ωB97X-D3(BJ) predicts that the gas-phase silylation Rh(hfac)(CO)2 + SiH2Cl2 → Rh(SiHCl2)(CO)2 + Hhfac (Hhfac: hexafluoroacetylacetone (enol), hfac: hexafluoroacetylacetonate) (remark: an atom bridges the metal and another atom in the product) has a ΔSr(T = 298 K, P = 1 bar) of 38.3 J/(mol K) and a change in zero-point energy on reaction of 3.9 kJ mol⁻¹.
DFT-r2SCAN predicts that a Zn antisite on the Ga site adjacent to a Ga vacancy in InGaZnO₄ (P2/m, No. 10) (cation-ordered structure, total magnetic moment 2 μB for q = 0 and 1 μB for q = -1) (remark: the carrier changes its orbital on the way; such barriers missed their lab check, and real ones can be far lower) has a non-radiative electron-capture barrier by Marcus theory, starting from charge state 0 of 0.00 eV, a classical barrier to hole trapping by the defect in charge state -1, from configuration-coordinate curves of 0.00 eV and a Marcus barrier height for hole trapping at the defect with charge -1 of 0.02 eV.
LAK on r²SCAN geometries predicts that an In atom (bonded to 6 O; 3.71 Å from the defect) at interstitial H (charge -1; as H on metal; nearest metals In at 1.7 Å, Ga at 2.6 Å, In at 2.8 Å, In at 3.0 Å and In at 3.4 Å) in amorphous In-Ga oxide (In:Ga = 2:1) (remark: such values missed their lab check, which had only other elements; a learned potential made the glass; usually not the lowest form at this charge; includes a lasting rearrangement of the glass) has a ¹¹⁵In NQCC (C_Q) of -162 MHz.
ωB97X-D3(BJ) predicts that the gas-phase ligand exchange Si(OCH3)4 + AlCl3 → SiCl(OCH3)3 + Al(CH3O)Cl2 has a ΔSr(T = 298 K, P = 1 bar) of 17.7 J/(mol K) and a change in zero-point energy on reaction of -0.2 kJ mol⁻¹.
DFT-r2SCAN gives a substrate-free layer, 0.57 nm thick, parallel to the (110) plane of CuAl₂ (I4/mcm, No. 140) (5 atomic planes, both surfaces truncated at the Al plane 1.35 Å above the next Al plane, ordered array of 4.9 Cl adatoms per nm² on the upper surface, current in the [1-1-1] direction at 300 K) (remark: not checked against measurements) a ballistic conductance relative to the clean film along the same crystal direction of 0.812.
HISS gives substitutional F on the O site adjacent to H at an interstitial site in α-Al₂O₃ (spin state with total moment 0 μB for defect charge +2 and 1 μB for defect charge +1, metastable form of the defect at charge +2) (remark: one charge is never the lowest (negative U); the pair isn't bound at some charges; one vibration describes it poorly; such values missed their lab check) a HR factor, q = +2, starting at the q = +1 geometry of 35, an effective harmonic phonon energy of the q = +2 potential energy curve in the +2/+1 configuration coordinate diagram of 145 meV, an effective harmonic phonon energy of the q = +1 potential energy curve in the +2/+1 configuration coordinate diagram of 72 meV and a luminescence band width at 0 K for capture of a hole by the defect with charge +1 of 0.72 eV.
HSE06 on r²SCAN geometries gives an O atom (bonded to 3 Ga; 3.15 Å from the defect) at an O vacancy holding two H (charge +2; as one H on metal and a hydroxyl; the missing O was bonded to 3 Ga; nearest metals Ga at 1.8 Å, Ga at 1.8 Å, Ga at 2.3 Å, Ga at 2.9 Å and Ga at 3.3 Å) in amorphous Ga₂O₃ (remark: such values missed their lab check; a learned potential made the glass) a C_Q (e²qQ/h) of ¹⁷O of 6.08 MHz.
PBE0-D3(BJ)/SMD//B3LYP-D4 gives the aqueous cleavage of the Si-N bond of Si(OH)3-NHSiH3 (a cluster model of silicon nitride) by water (6 further explicit waters, in pure water, associative path) (remark: this method missed its lab check) a Gibbs free energy of the reactant complex relative to the separated reactants at 25 °C of 2.9 kJ mol⁻¹, a free energy of the Si–O bond-forming transition state TS1 relative to the isolated reactants at 25 °C of 68.0 kJ mol⁻¹, a G_rel of the intermediate (adduct, 25 °C, separated reactants as reference) of 65.1 kJ mol⁻¹, a free energy of the second transition state (Si–N bond breaking) relative to the isolated reactants at 25 °C of 68.2 kJ mol⁻¹ and a free energy of the product complex with respect to the isolated reactants at 25 °C of -24.9 kJ mol⁻¹.